Calculated properties

RhInGa (space group P-62m) by r2SCAN => nearest neighbours (Rh–Ga) 2.57 Å, nearest neighbours (Rh–In) 2.77 Å